DFT results

compound, system, functional, remark, result
B2 adsorbed on Al-terminated Al3Ta(110), -, rev-vdW-DF2, this method missed its lab check, "formation energy (reference species: BH₃(g), H₂(g)) -0.59 eV"
an O vacancy holding one H in amorphous InGaZnO4 (cooled at 3 K/ps), "mean over sites, Fermi level at the conduction band minimum, against ½O2 and ½H2", HISS, "a learned potential made the glass; not checked against measurements; some of its traps are shallow in r2SCAN, and may ionise in a larger cell", energy of formation for charge state -1 4.64 eV